bare C54-TiSi2(001), surface Ti atom (bonded to 2 H and 8 Si, and to C of the adsorbate; level with the adsorbate-free surface's top heavy atom) beside reacted Sn(NMe2)4 (split into C2H6NSn (on Si and Ti), 2 × C2H6N (on Ti) and C2H6N (on Si)), coverage 0.64 per nm²; RPBE ΔSCF on r²SCAN+rVV10 geometries (remark: its lab check passed, but had no case like this; the thin slab distorts; the surface is metastable, as it has a lower form; its calibration, in a metal, may not carry over; other products may be lower); BE(Ti 2p3/2) relative to the Fermi edge with single-line experimental calibration: 453.85 eV